DFT results

| Crystal | Space group | Case | Method | Result |
|---|---|---|---|---|
| tetragonal Cs2ThBr5I | I4mm | uniaxial [100] strain of +1.6%, laterally clamped | hybrid DFT (HSE06) | calculated minimum direct band gap 4.867 eV; E_strain 0.368 meV/atom; uniaxial stress (+ tensile, − compressive) 0.166 GPa |
| monoclinic Ga2S2Te | Cc | -3% uniaxial deformation along [100] | evGW0@PBEsol | calculated minimum direct band gap 2.900 eV |
| trigonal Sc2O2Se | P-3m1 | - | r2SCAN+rVV10 | calculated minimum direct band gap 2.410 eV |
| rhombohedral MgCN2 (magnesium cyanamide) | R-3m | (0001)-plane biaxial strain: -2% | DFT-PBEsol | calculated minimum direct band gap 4.634 eV |
| Ba2LaNbO6 | I4/m | +1.6% uniaxial strain along [100] | r2SCAN+rVV10 | calculated minimum direct band gap 3.685 eV |
| rhombohedral Cd5MgSSe5 | R3 | - | r2SCAN+SOC | calculated minimum direct band gap 1.421 eV |
| rhombohedral HgHfF6 | R-3 | - | DD-r2SCANH | calculated minimum direct band gap 9.892 eV |
| alpha-bismuth ferrite | - | (0001)-plane biaxial strain: -1% | LAK | calculated minimum direct band gap 2.288 eV |